First-principles data

According to hybrid DFT (HSE06), chlorine incorporated in place of oxygen in an amorphous Ga-Zn-O network (Ga-to-Zn ratio of 1 to 1) (O site originally coordinated by two Ga at 1.84 and 1.86 Å and one Zn at 1.94 Å) (remark: a learned potential made the glass; not checked against measurements; one site in one model; one of its charges may have a lower form; includes a lasting rearrangement of the glass) has a (1+/1−) thermodynamic transition level below the conduction band edge of -0.26 eV.
According to HSE06 (relaxed in HSE06), an O vacancy in amorphous InGaZnO4 of low density (5.24 g/cm³) (168-atom sample no. 6) (remark: a learned potential made the glass; not checked against measurements; the RPA puts such levels lower in energy) has a depth of the thermodynamic transition level ε(+2/0) below the CBM, using the most stable site for each charge of 0.14 eV.